First-principles data

Compound  Symmetry  System  Functional  Remark  Result
amorphous Si3N4 with 4.3 NH2 and 4.3 NH per nm²  -  reaction N-[C3H7Cl2Si]* + Hf(NMe2)4 → N-Hf(NMe2)3* + [C3H7Cl2Si]NMe2 (Hf(NMe2)4 = tetrakis(dimethylamido)hafnium) at a full inhibitor layer of trichloro(propyl)silane (bound by Si(nPr)Cl3 + H* → SiC3H7Cl2* + HCl; 2.6 per nm²), 1.16 nm² cell  ωB97M-V//r2SCAN+rVV10  not checked against measurements; from a constrained structure, not a true saddle; its edge-sharing tetrahedra may be unusually reactive; one patch of a glass that a learned potential made; the slab has a lower form  ETS − E(separated reactants) 4.61 eV; Ea from the adsorbed state 5.55 eV
adsorbed Ti(CH₃)Cl₂ on Si-terminated C54-TiSi₂(111)  -  -  rev-vdW-DF2  a pose that displaces a surface atom is lower  length of the longest C-H bond within the adsorbed species 1.12 Å; length of the longest Ti-Cl bond within the adsorbed species 2.43 Å
Li₂IrIn  #216  -  PBEsol + Boltzmann transport with electron-phonon scattering  the same calculation in r2SCAN missed its lab check on Hall coefficients for a constant mean free path  ordinary Hall coefficient R0 in the weak-field limit at 295 K (negative for electron-like carriers) 1.13 ×10⁻¹⁰ m³/C; Hall mobility limited by electron-phonon scattering at T = 295 K 15 cm²/Vs
amorphous In-Ga-Zn oxide (In:Ga:Zn = 4:2:3)  -  O atom (bonded to 2 In, 1 Ga and 1 Zn at 1.99 to 2.15 Å), defect-free, quenched sample 4  r2SCAN  such values missed their lab check; a learned potential made the glass  ¹⁷O quadrupole coupling C_Q (eQV_zz/h) -1.66 MHz; electric-field-gradient (EFG) asymmetry η 0.40